Calculated properties

crystal	symmetry	system	functional	remark	result
Au-Ag compound Au3Ag	I4/mmm, tetragonal	-	r²SCAN	-	mean atomic volume 17.5 Å^3/atom
ZrTeSe4	P2/m	-	vdW-DF-cx	-	theoretical width of the largest electronic gap close to EF 0.720 eV; theoretical E_LUMO − E_HOMO 0.720 eV
AtBr2Cl	Cmc21, orthorhombic	-	rVV10	-	hole effective mass (harmonic mean over directions) 1.299 m0; modulus of rigidity (Hill average) 6.97 GPa; E_VRH 18.51 GPa; ω_max(Γ) of the simulation cell 242.7 cm^-1; mixing energy relative to AtCl3 and AtBr3 in the Cmc21 structure -5.046 meV atom⁻¹; polycrystalline Poisson's ratio ν (Hill average) 0.328
Nb-Co-In compound Nb2Co2In	P4/mbm, tetragonal	(101) slab, 8.4 Å thick	MS-B86bl	doubtful: it includes the strain energy of another functional's geometry	surface energy per unit area 2.16 J/m2
magnesium zinc oxide (Mg2ZnO3)	-	(001) thin film, around 13 Å thick, {100} surface in the parent cubic setting, substitutional Cd on the outermost Zn sites	BLYP	-	IP 2.67 eV
lanthanum palladium nickel germanide (LaPdNiGe2)	P4/nmm, tetragonal	(100) slab, 8.4 Å thick	r²SCAN	-	average nearest-neighbor distance 2.548 Å; geometric slab thickness excluding atomic radii 6.600 Å; minimum interatomic distance 2.342 Å
hafnium vanadium carbide (Hf4VC5)	R-3m, rhombohedral	neutral C vacancy defect (site 1 of 3), pure-element reservoirs, 30-atom supercell	PBEsol	-	E_f 0.90 eV
niobium tungsten molybdenum selenide (NbWMoSe6)	Cm, monoclinic	nanosheet, N = 2 layers	r²SCAN+D3(BJ)	-	average nearest-neighbor distance 2.535 Å; vertical height h between the lowest and highest atoms 9.757 Å; average interlayer distance d 6.391 Å